First-principles data

Q: What does r2SCAN give for Mg₃TiRh₄ (R3̄m, No. 166)?
A: The phonon resistivity ρph perpendicular to c at room temperature is 6.281 μΩ-cm, the c-axis electron-phonon resistivity at room temperature is 7.272 μΩ-cm, the electron-phonon coupling parameter is 0.160 and the electron mean free path at room temperature is 17.96 nm.

Q: What does MACE-MPA-0+D3(BJ) (machine-learned potential) give for Mg₂Al₂S₃Te₂ (P3̄m1, No. 164)?
A: The wavenumber of the lowest-lying optical phonon at the Brillouin zone centre (negative if imaginary) is 31.85 cm-1.

Task: estimate the r2SCAN result for GaB2N2P (I-4m2) (-0.5% biaxial strain in the (110) plane).
Answer: E_strain 0.751 meV per atom and average of the two in-plane principal stresses (tension taken as positive) -2.272 GPa

Q: What does r2SCAN give for Ga₃BP₄ (R3m, No. 160) (+1% uniaxial strain along [0001])?
A: The volume is 18.2 Å^3/atom.

Q: What does r2SCAN give for Ir₂BiSbP₂ (P2₁, No. 4)?
A: The ΔHf is -0.53 eV/atom.

Task: estimate the PBEsol result for Hf2Sn (I4/mmm).
Answer: density of electronic states g(E) within roughly 0.2 eV on either side of the Fermi level 0.509 states/eV per atom, mean carrier speed at the Fermi energy 3.314 10⁵ m/s, isotropic shear modulus μ (Hill approximation) 50.96 GPa, Young's modulus (Voigt–Reuss–Hill average) 134.3 GPa, c11 155.9 GPa and c12 131.6 GPa

Q: What does r2SCAN+rVV10 give for Ni₇Cu (Fm3̄m, No. 225)?
A: The net magnetic moment μ is 0.57 μB/atom.

Task: estimate the HSE06 result for Sc2HfRu3Si3 (Amm2).
Answer: theoretical electronic band gap 0.00 eV